Simulation summary

| Compound | System | Functional | Remark | E<sub>f</sub> + E<sub>m</sub> (lowest formation energy, long-range migration barrier), q = +1 [eV] |
|---|---|---|---|---|
| interstitial H in amorphous Sn-Zn oxide (Sn:Zn = 1:2) | 154-atom sample no. 1, Fermi level at the conduction band minimum, against ½H2 | HISS | a learned potential made the glass; the activation energy is too high, to judge by measurements on In-Ga-Zn oxides | 0.71 |
| H_i defect in amorphous In-Hf oxide, cation ratio In:Hf = 5:1 | Δμ = 0 relative to ½H<sub>2</sub>, E<sub>F</sub> = CBM, sample 2 with 155 atoms | hybrid DFT (HSE06) | a learned potential made the glass; the activation energy is too high, to judge by measurements on In-Ga-Zn oxides | 0.32 |